r2SCAN gives the (10-13) surface of BaPtCu (P63/mmc) an E_surf of 0.8 J m⁻².

r2SCAN predicts that the (110) surface of AcSi2P2N7 (Pmn21) has an E_surf of 1.8 J m⁻².